First-principles data

GFN1-xTB (tight binding) gives ordered Al$_{0.25}$Ga$_{0.75}$As in Cm a mixing energy relative to GaAs and AlAs in the P63mc structure of -20.09 meV/atom.